Simulation summary

crystal	space group	system	functional	remark	ΔE_sub [eV]
MgGeAs2	I-42d	Ag dopant on a Mg site, 1 in 10	LDA	doubtful: it includes the strain energy of another functional's geometry	1.76
HfRuCoAl	F-43m	Ga dopant on an Al site, 1 in 8	PBEsol	-	0.42
AlB2-type ScB2	-	C dopant on a B site, 1 in 16	SOGGA11	-	0.48
Rb2TaSCl5	I4mm	Sb substituting for S, 1 in 4	PBEsol	-	3.71